DFT results

formula; symmetry; system; method; result
SrInGaO4; Imma; -; DFT-r2SCAN; "S-wave velocity of the polycrystalline material 2.313 km/s; θ_D from the mean sound velocity 325.0 K"
MnIr2Co; P4/mmm; neutral N interstitial, 32-atom cell; DFT-r2SCAN; "average DOS within approximately ±0.4 eV of the Fermi level 0.944 states/eV per atom; spin polarization near the Fermi level 12.15 %; total magnetic moment per cell 42.35 Bohr magnetons; max. atomic spin moment m_s 3.414 Bohr magnetons"
AgCrO₃F; C2/m, monoclinic; -; r²SCAN+rVV10; theoretical E_g^dir 1.638 eV
Sc4SbBi3; P2/c; -; TASK; theoretical E_gap 0.00 eV
ZnHgIn₈Sb₈Se₂; Cm, monoclinic; -; DFT-PBEsol; alloy formation enthalpy from the R3m parent compounds HgIn₄Sb₄Se and ZnIn₄Sb₄Se -3.206 meV/atom
Zr5Ti3O4; Cm; -; TM; average DOS within approximately ±0.4 eV of the Fermi level 0.428 states/eV per atom
Mg2Ni3In3; P63/mcm; Ge substituting for In, 1 in 12; DFT-r2SCAN; "cell length a 7.475 Å; lattice parameter c 5.480 Å; doped-site bond distance d_avg, averaged over the 15 nearest neighbours 3.021 Å; relative change in volume per atom -0.571 %"
Pt4Cu3Al; C2/m; -; DFT-HSE06; average DOS within approximately ±0.2 eV of the Fermi level 0.297 states/eV per atom